When aqueous-phase Si–N bond cleavage by H2O in the silicon nitride model cluster Si(NH2)2F-NHSiH3 (associative pathway in pure water, 3 extra explicit H2O) is calculated with LC-ωPBE-D3(BJ)/SMD//B3LYP-D4 (remark: this method missed its lab check), the reactant-complex free energy at 25 °C, referenced to the free reactants is 18.1 kJ/mol, the Gibbs free energy of the first transition state (Si-O bond formation) relative to the separated reactants at 25 °C is 44.0 kJ/mol, the G_rel of the 1st intermediate (adduct, T = 25 °C, referenced to separated reactants) is 40.1 kJ/mol, the Gibbs energy ΔG at 25 °C of transition state 2 (3 hydrogen transfers) referenced to infinitely separated reactants is 58.6 kJ/mol, the free energy of intermediate 2 (an adduct) with respect to the isolated reactants at 25 °C is -27.1 kJ/mol and the relative Gibbs energy of the third transition state (hydrogen transfer, 25 °C, separated reactants = 0) is 23.0 kJ/mol.
When the aqueous oxidation of the Ge-Si bond of Ge(SiH3)3-SiH3 (a cluster model of SiGe) by H2O2 (3 further explicit waters, etchant at 1 mol/L, one-step oxidation) is calculated with LC-ωPBE-D3(BJ)/SMD//B3LYP-D4 (remark: this method missed its lab check), the reactant-complex free energy at 25 °C, referenced to the free reactants is 28.4 kJ/mol, the Gibbs energy of the transition state relative to the separated reactants (Ge-O forms, Si-O forms, Ge-Si breaks, O-O breaks and 3 H transfers, 25 °C) is 141.0 kJ/mol and the G_rel of the product complex (25 °C, reference: infinitely separated reactants) is -371.5 kJ/mol.
When the aqueous cleavage of the Si-O bond of Si(OH)2F-OSiH3 (a cluster model of SiO2) by H3PO4 (3 further explicit waters, etchant at 1 mol/L, associative path) is calculated with ωB97M-V/C-PCM//B3LYP-D4 (remark: this method missed its lab check), the reactant-complex free energy at 25 °C, referenced to the free reactants is 13.5 kJ/mol, the Gibbs free energy of the first transition state (Si-O bond formation) relative to the separated reactants at 25 °C is 30.9 kJ/mol, the ΔG of the adduct intermediate with respect to the separate reactants at 25 °C is 34.0 kJ/mol, the ΔG‡ of the second TS (Si–O scission with H transfer, 25 °C) measured from the separated reactants is 73.3 kJ/mol and the G_rel of the product complex (25 °C, reference: infinitely separated reactants) is 22.7 kJ/mol.
When the aqueous cleavage of the Si-N bond of Si(NH2)2(OH)-NHSiH3 (a cluster model of silicon nitride) by two HF (3 further explicit waters, etchant at 1 mol/L, its parts already together, associative path) is calculated with ωB97M-V/SMD//B3LYP-D4 (remark: this method missed its lab check), the reactant-complex free energy at 25 °C, referenced to the free reactants is -13.0 kJ/mol, the Gibbs free energy of the first transition state (Si-F bond formation) relative to the separated reactants at 25 °C is 4.6 kJ/mol, the G_rel of the 1st intermediate (adduct, T = 25 °C, referenced to separated reactants) is -44.6 kJ/mol, the Gibbs energy ΔG at 25 °C of transition state 2 (3 hydrogen transfers) referenced to infinitely separated reactants is -31.9 kJ/mol, the free energy of intermediate 2 (an adduct) with respect to the isolated reactants at 25 °C is -70.7 kJ/mol and the Gibbs free energy of TS3 (Si-F bond formation) relative to the separated reactants at 25 °C is -49.6 kJ/mol.
When the aqueous cleavage of the Si-O bond of Si(OH)3-OH by H2SO4 (3 further explicit waters, etchant at 1 mol/L, its parts already together, associative path) is calculated with ωB97M-V/C-PCM//B3LYP-D4 (remark: this method missed its lab check), the reactant-complex free energy at 25 °C, referenced to the free reactants is 8.0 kJ/mol, the ΔG(separated reactants → TS1) for Si-O formation with 2 H transfers at 25 °C is 39.7 kJ/mol, the G_rel of the 1st intermediate (adduct, T = 25 °C, referenced to separated reactants) is 43.8 kJ/mol, the free energy of intermediate 2 (an adduct) with respect to the isolated reactants at 25 °C is 45.6 kJ/mol, the Gibbs free energy of TS2 (Si–O bond cleavage) relative to the separated reactants at 25 °C is 41.7 kJ/mol and the G_rel of the product complex (25 °C, reference: infinitely separated reactants) is 15.6 kJ/mol.
When SiH2F-H oxidation at the Si-H bond (oxidant: H2O2, solvent: water) (stepwise oxidation mechanism, 3 additional explicit waters, etchant concentration 1 mol/L) is calculated with PBE0-D3(BJ)/SMD//B3LYP-D4 (remark: this method missed its lab check), the reactant-complex free energy at 25 °C, referenced to the free reactants is 23.8 kJ/mol, the G_rel of the 1st intermediate (adduct, T = 25 °C, referenced to separated reactants) is 15.9 kJ/mol, the Gibbs energy ΔG at 25 °C of transition state 2 (2 hydrogen transfers) referenced to infinitely separated reactants is 39.3 kJ/mol, the free energy of intermediate 2 (an adduct) with respect to the isolated reactants at 25 °C is 34.2 kJ/mol, the Gibbs energy of the third transition state relative to the separated reactants (Si-O forms, H-O forms, Si-H breaks and O-O breaks, 25 °C) is 86.4 kJ/mol and the G_rel of the product complex (25 °C, reference: infinitely separated reactants) is -429.8 kJ/mol.
When the aqueous cleavage of the Zn-O bond of Zn(OH)(H2O)2-OIn(OH)2(H2O) (a cluster model of an oxide of In, Ga, Zn or Sn, such as IGZO or ITO) by H2O2 (keeping its O-O bond) (with 3 extra explicit water molecules and 1 M etchant, route where the new group first attaches to the metal) is calculated with ωB97M-V/C-PCM//B3LYP-D4 (remark: this method missed its lab check; includes the metal's uptake of water; the metal may hold too few waters; forms with a further bridge, which can be much lower, were left out), the reactant-complex free energy at 25 °C, referenced to the free reactants is -19.2 kJ/mol, the ΔG(separated reactants → TS1) for Zn-O formation with 2 H transfers at 25 °C is 4.8 kJ/mol, the ΔG(separated reactants → intermediate) at 25 °C, with the bond still intact and a new ligand other than water on the metal is -8.7 kJ/mol, the Gibbs free energy of TS2 (Zn–O bond cleavage) relative to the separated reactants at 25 °C is 16.6 kJ/mol and the G_rel of the product complex (25 °C, reference: infinitely separated reactants) is 11.3 kJ/mol.
We ran ωB97M-V/C-PCM//B3LYP-D4 on the aqueous cleavage of the Si-O bond of Si(SiH3)3-OH (a cluster model of silicon) by HF2⁻ (3 further explicit waters, etchant at 1 mol/L, associative path) (remark: this method missed its lab check) and found that its reactant-complex free energy at 25 °C, referenced to the free reactants is 23.4 kJ/mol, its ΔG(separated reactants → TS1) for Si-F formation with 2 H transfers at 25 °C is 53.7 kJ/mol, its ΔG of the adduct intermediate with respect to the separate reactants at 25 °C is 36.5 kJ/mol and its G_rel of the product complex (25 °C, reference: infinitely separated reactants) is 6.0 kJ/mol.
We ran LC-ωPBE-D3(BJ)/SMD//B3LYP-D4 on the aqueous cleavage of the Ge-Si bond of Ge(OSiH3)2(SiH3)-SiH3 (a cluster model of SiGe under its native oxide) by F⁻ (3 added explicit waters, c(etchant) = 1 mol/L, along the associative path) (remark: this method missed its lab check) and found that its reactant-complex free energy at 25 °C, referenced to the free reactants is 16.7 kJ/mol, its G_rel of the 1st intermediate (adduct, T = 25 °C, referenced to separated reactants) is 26.5 kJ/mol, its Gibbs energy of the second transition state relative to the separated reactants (Ge-O forms and Ge-Si breaks, 25 °C) is 152.0 kJ/mol, its free energy of intermediate 2, with the bond cleaved and a new group on the centre, relative to the isolated reactants at 25 °C is 147.4 kJ/mol and its G_rel of the product complex (25 °C, reference: infinitely separated reactants) is -1.6 kJ/mol.
When the splitting of the Zn(OH)(H2O)2-OGa(OH)2(H2O) cluster at its Zn-O linkage by OH⁻ in aqueous medium (model for IGZO, ITO and other In, Ga, Zn or Sn oxides) (extra explicit H2O: 3, etchant: 1 mol/L, reaction type: hydrolysis) is calculated with LC-ωPBE-D3(BJ)/SMD//B3LYP-D4 (remark: this method missed its lab check; includes the metal's uptake of water; the metal may hold too few waters; forms with a further bridge, which can be much lower, were left out), the reactant-complex free energy at 25 °C, referenced to the free reactants is -23.7 kJ/mol, the Gibbs free energy of activation for Zn–O bond cleavage at 25 °C relative to the separated reactants is 4.7 kJ/mol and the G_rel of the product complex (25 °C, reference: infinitely separated reactants) is -14.9 kJ/mol.
We ran LC-ωPBE-D3(BJ)/SMD//B3LYP-D4 on H2PO4⁻-induced splitting of the B–O bond in the borosilicate glass model B(OH)2-OSi(OH)3 under aqueous conditions (3 added explicit waters, c(etchant) = 1 mol/L, along the associative path) (remark: this method missed its lab check) and found that its reactant-complex free energy at 25 °C, referenced to the free reactants is -4.3 kJ/mol, its Gibbs free energy of the first transition state (B-O bond formation) relative to the separated reactants at 25 °C is 20.2 kJ/mol, its G_rel of the 1st intermediate (adduct, T = 25 °C, referenced to separated reactants) is 4.7 kJ/mol, its free energy of intermediate 2 (an adduct) with respect to the isolated reactants at 25 °C is 30.6 kJ/mol and its G_rel of the product complex (25 °C, reference: infinitely separated reactants) is 8.2 kJ/mol.
We ran ωB97M-V/C-PCM//B3LYP-D4 on the aqueous cleavage of the Si-Si bond of Si(SiH3)(PH2)(OH)-SiH3 (a cluster model of silicon with phosphorus) by F⁻ (3 added explicit waters, c(etchant) = 1 mol/L, along the associative path) (remark: this method missed its lab check) and found that its reactant-complex free energy at 25 °C, referenced to the free reactants is 22.2 kJ/mol, its Gibbs free energy of the first transition state (Si-F bond formation) relative to the separated reactants at 25 °C is 35.0 kJ/mol, its G_rel of the 1st intermediate (adduct, T = 25 °C, referenced to separated reactants) is 24.6 kJ/mol, its ΔG‡ of TS2 (Si–Si scission, 25 °C) measured from the separated reactants is 58.7 kJ/mol, its free energy of intermediate 2, with the bond cleaved and a new group on the centre, relative to the isolated reactants at 25 °C is 40.1 kJ/mol and its relative Gibbs energy of the third transition state (hydrogen transfer, 25 °C, separated reactants = 0) is 48.2 kJ/mol.
When the aqueous cleavage of the Ga-O bond of Ga(OH)F(H2O)-OGa(OH)2(H2O) (a cluster model of Ga2O3) by acid hydrolysis with H3O⁺ (3 further explicit waters, etchant at 1 mol/L, hydrolysis) is calculated with ωB97M-V/C-PCM//B3LYP-D4 (remark: this method missed its lab check; includes the metal's uptake of water; the metal may hold too few waters; forms with a further bridge, which can be much lower, were left out), the reactant-complex free energy at 25 °C, referenced to the free reactants is -10.0 kJ/mol, the Gibbs free energy of activation for Ga–O bond cleavage at 25 °C relative to the separated reactants is 30.7 kJ/mol and the G_rel of the product complex (25 °C, reference: infinitely separated reactants) is 2.9 kJ/mol.
When water-induced Sn–O bond scission in aqueous Sn(OH)3-OSn(OH)3 (a molecular model of SnO2) (no further explicit waters, etchant at 1 mol/L, hydrolysis) is calculated with ωB97M-V/SMD//B3LYP-D4 (remark: this method missed its lab check; includes the metal's uptake of water; the metal may hold too few waters; forms with a further bridge, which can be much lower, were left out), the reactant-complex free energy at 25 °C, referenced to the free reactants is -13.5 kJ/mol, the Gibbs free energy of activation for Sn–O bond cleavage at 25 °C relative to the separated reactants is 22.9 kJ/mol and the G_rel of the product complex (25 °C, reference: infinitely separated reactants) is 18.8 kJ/mol.
When the aqueous cleavage of the Si-O bond of Si(OH)2F-OSiH3 (a cluster model of SiO2) by H2PO4⁻ (3 further explicit waters, etchant at 1 mol/L, associative path) is calculated with ωB97M-V/C-PCM//B3LYP-D4 (remark: this method missed its lab check), the reactant-complex free energy at 25 °C, referenced to the free reactants is 0.7 kJ/mol, the Gibbs free energy of the first transition state (Si-O bond formation) relative to the separated reactants at 25 °C is 8.7 kJ/mol, the G_rel of the 1st intermediate (adduct, T = 25 °C, referenced to separated reactants) is 2.2 kJ/mol, the free energy of intermediate 2 (an adduct) with respect to the isolated reactants at 25 °C is 37.3 kJ/mol, the ΔG(TS3, Si–O cleavage) vs. separated reactants at 25 °C is 40.4 kJ/mol and the G_rel of the product complex (25 °C, reference: infinitely separated reactants) is 10.9 kJ/mol.
When Si–O bond cleavage by aqueous HF2⁻ in the low-k organosilicate cluster model Si(CH3)3-OSiH3 (3 added explicit waters, c(etchant) = 1 mol/L, along the associative path) is calculated with LC-ωPBE-D3(BJ)/SMD//B3LYP-D4 (remark: this method missed its lab check), the reactant-complex free energy at 25 °C, referenced to the free reactants is 32.3 kJ/mol, the Gibbs free energy of the first transition state (Si-F bond formation) relative to the separated reactants at 25 °C is 91.2 kJ/mol, the ΔG of the adduct intermediate with respect to the separate reactants at 25 °C is 86.4 kJ/mol and the G_rel of the product complex (25 °C, reference: infinitely separated reactants) is 33.2 kJ/mol.
We ran ωB97M-V/SMD//B3LYP-D4 on the breaking of the In-N bond in a cluster model of InN, In(OH)2(H2O)-NHIn(OH)2(H2O), on reaction with HF in the aqueous phase (with 3 extra explicit water molecules and 1 M etchant, route where the new group first attaches to the metal) (remark: this method missed its lab check; includes the metal's uptake of water; the metal may hold too few waters; forms with a further bridge, which can be much lower, were left out) and found that its reactant-complex free energy at 25 °C, referenced to the free reactants is -52.4 kJ/mol, its Gibbs free energy of the first transition state (In-F bond formation) relative to the separated reactants at 25 °C is -35.0 kJ/mol, its ΔG(separated reactants → intermediate) at 25 °C, with the bond still intact and a new ligand other than water on the metal is -65.5 kJ/mol, its ΔG‡ of the second TS (In–N scission with H transfer, 25 °C) measured from the separated reactants is 12.2 kJ/mol and its G_rel of the product complex (25 °C, reference: infinitely separated reactants) is -59.1 kJ/mol.
When the aqueous cleavage of the Si-Si bond of SiF3-SiH3 (a cluster model of silicon) by OH⁻ (3 further explicit waters, etchant at 1 mol/L, associative path) is calculated with PBE0-D3(BJ)/SMD//B3LYP-D4 (remark: this method missed its lab check), the reactant-complex free energy at 25 °C, referenced to the free reactants is 43.4 kJ/mol, the G_rel of the 1st intermediate (adduct, T = 25 °C, referenced to separated reactants) is 13.3 kJ/mol, the free energy of intermediate 2 (an adduct) with respect to the isolated reactants at 25 °C is -64.6 kJ/mol, the Gibbs energy of the third transition state relative to the separated reactants (Si-Si breaks, 25 °C) is 7.0 kJ/mol, the INT3 free energy at 25 °C referenced to infinitely separated reactants (after bond scission, with a new group on the reaction center) is -15.1 kJ/mol and the free energy of TS4 (2 hydrogen transfers) relative to the isolated reactants at 25 °C is -10.9 kJ/mol.
We ran PBE0-D3(BJ)/SMD//B3LYP-D4 on the aqueous cleavage of the Si-O bond of Si(OH)-O at a corner of the cube Si8O12, whose other corners bear H (a cluster model of SiO2) by HF (3 further explicit waters, etchant at 1 mol/L, associative path) (remark: this method missed its lab check) and found that its reactant-complex free energy at 25 °C, referenced to the free reactants is 16.4 kJ/mol, its ΔG of the adduct intermediate with respect to the separate reactants at 25 °C is 33.2 kJ/mol, its ΔG‡ of the second TS (Si–O scission with H transfer, 25 °C) measured from the separated reactants is 62.5 kJ/mol and its G_rel of the product complex (25 °C, reference: infinitely separated reactants) is 10.1 kJ/mol.
We ran ωB97M-V/C-PCM//B3LYP-D4 on the aqueous oxidation of the Si-Si bond of Si(OSiH3)3-SiH3 (a cluster model of silicon under its native oxide) by peracetic acid (stepwise oxidation mechanism, 3 additional explicit waters, etchant concentration 1 mol/L) (remark: this method missed its lab check) and found that its reactant-complex free energy at 25 °C, referenced to the free reactants is 36.3 kJ/mol, its ΔG of the adduct intermediate with respect to the separate reactants at 25 °C is 83.7 kJ/mol, its TS2 free energy at 25 °C referenced to infinitely separated reactants (Si-O bond making, Si-Si and O-O bond breaking, 2 H transfers) is 96.8 kJ/mol and its G_rel of the product complex (25 °C, reference: infinitely separated reactants) is -514.4 kJ/mol.
When Si-C cleavage by F⁻(aq) in Si(OH)3-CH2CH2SiH3 (cluster model for SiC or SiCO) (3 added explicit waters, c(etchant) = 1 mol/L, along the associative path) is calculated with r2SCAN-D4/SMD//B3LYP-D4 (remark: this method missed its lab check), the reactant-complex free energy at 25 °C, referenced to the free reactants is 4.7 kJ/mol, the Gibbs free energy of the first transition state (Si-F bond formation) relative to the separated reactants at 25 °C is 52.6 kJ/mol, the ΔG of the adduct intermediate with respect to the separate reactants at 25 °C is 38.1 kJ/mol, the ΔG(isolated reactants → transition state 2) for Si–C cleavage accompanied by H transfer at 25 °C is 148.5 kJ/mol and the G_rel of the product complex (25 °C, reference: infinitely separated reactants) is -71.8 kJ/mol.
When the breaking of the W-O bond in a cluster model of WO3, WO2(OH)-OWO2OH, on reaction with H2SO4 in the aqueous phase (reactants plus 3 explicit H2O, preformed etchant complex conc. 1 M, incoming group attaches to the metal first) is calculated with ωB97M-V/C-PCM//B3LYP-D4 (remark: this method missed its lab check; includes the metal's uptake of water; the metal may hold too few waters; forms with a further bridge, which can be much lower, were left out), the reactant-complex free energy at 25 °C, referenced to the free reactants is -8.9 kJ/mol, the Gibbs free energy of the first transition state (W-O bond formation) relative to the separated reactants at 25 °C is -11.7 kJ/mol, the relative Gibbs energy of intermediate 1 (bond intact, new group other than H2O on the metal center, 25 °C, separated reactants = 0) is -54.3 kJ/mol, the Gibbs free energy of TS2 (W–O bond formation) relative to the separated reactants at 25 °C is -24.7 kJ/mol, the ΔG(IM2) relative to isolated reactants (bond unbroken, new metal-bound group other than H₂O, T = 25 °C) is -41.0 kJ/mol and the ΔG(TS3, W–O cleavage) vs. separated reactants at 25 °C is -3.7 kJ/mol.
We ran ωB97M-V/SMD//B3LYP-D4 on peracetic acid (PAA) oxidation of the Si–Si bond of the Si model cluster SiH2(OH)–SiH3 in aqueous solution (stepwise oxidation mechanism, 3 additional explicit waters, etchant concentration 1 mol/L) (remark: this method missed its lab check) and found that its reactant-complex free energy at 25 °C, referenced to the free reactants is 20.1 kJ/mol, its ΔG of the adduct intermediate with respect to the separate reactants at 25 °C is 74.2 kJ/mol, its ΔG(TS2) vs. separated reactants (Si–O forming, Si–Si and O–O breaking, 25 °C) is 84.6 kJ/mol and its G_rel of the product complex (25 °C, reference: infinitely separated reactants) is -523.5 kJ/mol.
When Si-C bond scission in SiF3-CH3 (low-k SiCOH cluster model) by aqueous F⁻ in the presence of NH4⁺ (1 M pre-complexed etchant, +3 explicit H2O, associative route) is calculated with ωB97M-V/C-PCM//B3LYP-D4 (remark: this method missed its lab check), the reactant-complex free energy at 25 °C, referenced to the free reactants is 30.1 kJ/mol, the Gibbs free energy of the first transition state (Si-F bond formation) relative to the separated reactants at 25 °C is 32.7 kJ/mol, the G_rel of the 1st intermediate (adduct, T = 25 °C, referenced to separated reactants) is -4.0 kJ/mol, the Gibbs free energy of TS2 (Si–O bond formation) relative to the separated reactants at 25 °C is 23.9 kJ/mol, the free energy of intermediate 2 (an adduct) with respect to the isolated reactants at 25 °C is 24.7 kJ/mol and the Gibbs energy of the third transition state relative to the separated reactants (Si-C breaks and H transfer, 25 °C) is 123.3 kJ/mol.